When ScVO2(SeO3)2 in P21/c (temperature: 900, carriers: electrons, doping: 19) is calculated with AMSET, without screening, in r2SCAN with spin-orbit coupling, the n-type Seebeck coefficient S (10¹⁹ cm⁻³, 900 K, AMSET) is -586 μV/K.